Simulation summary

Task: estimate the DFT-PBEsol result for Sc2Cu11AuIn2 (space group I4/mmm).
Answer: volume 14.0 Å³ per atom

Q: What does DFT-r2SCAN give for CrB-type vanadium monoboride (-0.75% uniaxial strain along [100])?
A: The longest distance from B to its first shell of neighbours is 1.790 Å and the mean transverse strain is 0.145 %.

Task: estimate the rVV10 result for CS2 (space group Pna21) (at 1.5 GPa).
Answer: volume 22.5 Å³ per atom

Task: estimate the MACE-MPA-0 (machine-learned potential) result for NbIr2Al5 (space group I4/mmm).
Answer: volume 15.0 Å³ per atom